Simulation summary

We ran PBEsol (partly with r²SCAN force constants) + T-matrix and Boltzmann transport on Mn on C's site in C [Fd-3m] (charge -1, no free-carrier scattering, 1e20 defects/cm³) (remark: the same calculation in r2SCAN missed its lab check on dopants that give free carriers; from a small supercell, whose images affect the defect strongly) and found that its avg. phonon-defect scattering rate (ΔIFC only, f = 4 THz) is 0.22 ns⁻¹, its avg. phonon-defect scattering rate (ΔIFC only, f = 6 THz) is 1.1 ns⁻¹, its avg. phonon-defect scattering rate (ΔIFC only, f = 8 THz) is 3.8 ns⁻¹, its avg. phonon-defect scattering rate (ΔIFC only, f = 12 THz) is 36 ns⁻¹, its avg. phonon-defect scattering rate (ΔIFC only, f = 16 THz) is 190 ns⁻¹ and its avg. phonon-defect scattering rate (ΔIFC only, f = 24 THz) is 88 ns⁻¹.

When a Si atom (in C6H15O3Si; bonded to 3 O, and to O of the surface) of reacted Si(OEt)4 (split into C6H15O3Si (on O and Zn) and C2H5O (on Zn)) on bare amorphous InGaZnO4 (coverage 0.86 per nm²) is calculated with r²SCAN ΔSCF on r²SCAN+rVV10 geometries (remark: its lab check passed, but had no case like this; one small patch, and a learned potential made the glass; other products may be lower), the Si 2p3/2 core-electron binding energy (CEBE) from the adsorbate-free substrate's vacuum level on a scale anchored to one measured line is 108.26 eV.

We ran r2SCAN meta-GGA on ZrO2 in the monoclinic P21/c phase (film constrained in plane to the (011) net of the polar phase, biaxially strained by +3%, in its own energetically favored orientation) (remark: not checked against measurements) and found that its shortest edge length of the pseudo-cubic unit cell is 4.943 Å, its bpc (apc ≤ bpc ≤ cpc) is 5.095 Å and its longest pseudocubic lattice constant is 5.445 Å.

When CH2C(O)O(ads) → CH2(ads) + CO2(ads) on Cu(111) is calculated with optB88-vdW//rev-vdW-DF2 (remark: not checked against measurements), the ΔrE for separately adsorbed species is 0.58 eV.

When a free pair of neutral rubidium and tantalum atoms (classical trajectories on the repulsive branch of the lowest potential curve found, Rb impinging on stationary Ta, laboratory impact energy) is calculated with scalar-relativistic r²SCAN (remark: not checked against measurements), the elastic stopping cross section at 147 eV is 329 eV Å², the elastic stopping cross section at 442 eV is 623 eV Å², the elastic stopping cross section at 1472 eV is 1160 eV Å² and the elastic stopping cross section at 4417 eV is 1930 eV Å².

We ran rev-vdW-DF2//r²SCAN+rVV10 on the reaction Al* + 3 F* + SiH4(g) → Al vacancy + AlHF2(g) + SiH3F(g) at a top Al atom (originally bonded to 2 O and 2 F) on amorphous Al2O3 with 7.2 F per nm² (1.11 nm² cell) (remark: r2SCAN+rVV10 missed its lab check on which materials etch; one patch of a glass that a learned potential made; the surface is metastable, as it has a lower form) and found that its energy of the overall reaction per atom removed is 3.18 eV.

When *Rh(C2H5)(CO)2 → *Rh(C2H4)(CO)2 + *H over Rh(111) is calculated with optB88-vdW//rev-vdW-DF2 (remark: this method puts whole depositions too far uphill), the ΔrE for separately adsorbed species is -0.39 eV.

We ran r²SCAN-D4//PBE0-D3(BJ) on the gas-phase reaction LaCp2(hmds) → LaCp2 + hmds (hmds: bis(trimethylsilyl)amido) (remark: not checked against measurements) and found that its bond dissociation enthalpy (BDE) at 298 K is 440.0 kJ mol⁻¹.

We ran r2SCAN meta-GGA on an O atom (bonded to 2 Ga and 2 Zn at 1.90 to 2.20 Å) in amorphous oxide with a metal composition of In:Ga:Zn = 1:3:6 (non-defective cell, melt-quench realization 2) (remark: such values missed their lab check; a learned potential made the glass) and found that its oxygen-17 quadrupolar coupling C_Q is 3.18 MHz and its asymmetry parameter of the nuclear quadrupole interaction is 0.83.

When a C vacancy near the SiO2/4H-SiC interface, with SiO2 on both polar faces (in 4H-SiC, 3.1 Å from interface 2 on the C face (000-1) facing SiO2, bonded to 4 Si) is calculated with HSE06 hybrid DFT (remark: one site in one model; the carrier is trapped on other atoms nearby; this method missed its lab check), the vertical 0-to--1 level measured from the valence band maximum of 4H-SiC is 3.09 eV, the energy gained by relaxing the defect in charge state -1 from the geometry of charge state 0 is 0.54 eV, the vertical -1-to-0 level measured from the valence band maximum of 4H-SiC is 1.94 eV, the energy gained by relaxing the defect in charge state 0 from the geometry of charge state -1 is 0.62 eV and the total mass-weighted displacement, 0/-1 is 2.0 amu^½ Å.

We ran harmonic transition-state theory on RPBE//rev-vdW-DF2 on the surface reaction Al(CH3)2(ads) + MoF6(ads) → Al(CH3)2F(ads) + MoF5(ads) on Mo(111) and found that its log10 of the reverse rate constant in s⁻¹ at 300 °C, per site at unit coverages is -5.5.

When orthorhombic CuS (crystal structure from r²SCAN, cell edges a, b, c in order of increasing length) is calculated with HSE06 + Boltzmann transport with a constant relaxation time (remark: the same calculation in r2SCAN missed its lab check on Hall coefficients for a constant mean free path; so anisotropic that a polycrystal's value can lie far from the mean), the 295 K ordinary Hall coeff. (low field, B along a, − for electrons, + for holes) is 3.62 ×10⁻¹⁰ m³/C, the ordinary RH at 295 K (H ∥ b, low-field limit, negative if electron-like) is 4.27 ×10⁻¹⁰ m³/C, the low-field ordinary Hall coefficient RH at 295 K for B ∥ c is 6.67 ×10⁻¹⁰ m³/C and the ordinary Hall effect (OHE) coefficient averaged over orientations at 295 K (weak field, negative for electrons) is 4.85 ×10⁻¹⁰ m³/C.

We ran r²SCAN + Boltzmann transport with a constant mean free path on ScNi [Pm-3m] (r2SCAN structure) (remark: this method missed its lab check) and found that its apparent carrier density 1/(e·abs(⟨RH⟩)) at 295 K is 15.0 ×10²² cm⁻³ and its Hall-effect mobility at 295 K per nm of carrier mean free path is 0.577 cm²/(V s).

We ran DFT (PBEsol) on the band of the rock of CH3 bonded to N (mixed with the rock of CH3 bonded to C; the lower in wavenumber of 2 such; 4 modes per cell) at the reacting site after the step Ge-H* + Hf(NEtMe)4 → Ge-Hf(NEtMe)3* + HNEtMe on (2×1)-reconstructed Ge(100) surface with each dimer atom capped by a single H (cell area 1.3 nm²) (remark: not checked against measurements; the product may have lower forms; rough, from few k-points) and found that its total in-plane IR intensity per cell (both components added) is 11 km/mol.

We ran harmonic transition-state theory on rev-vdW-DF2 on the reaction CH2OH* → CHOH* + H* on Al/Sc-terminated Al3Sc(111) (remark: this method missed its lab check on barriers) and found that its log10 of the forward rate constant in s⁻¹ at 200 °C is 1.8, its log10 of the forward rate constant in s⁻¹ at 300 °C is 3.7, its log10 of the forward rate constant in s⁻¹ at 400 °C is 5.1 and its log10 of the reverse rate constant in s⁻¹ at 300 °C, per site at unit coverages is 2.0.

We ran HSE06 on r²SCAN+rVV10 geometries on the (010) 180° DW in polar Pca21-phase HfO2 (reversed tetragonal pattern, in-register polar layers, locally Pbca, under -3% biaxial strain across the polar axis) (remark: not checked against measurements) and found that its theoretical Eg (of a single domain, on the supercell's k-mesh) is 6.05 eV, its theoretical Eg (with the walls, on the supercell's k-mesh) is 6.00 eV, its VBM position relative to the single-domain VBM is -0.02 eV and its conduction band edge relative to a single domain's is -0.07 eV.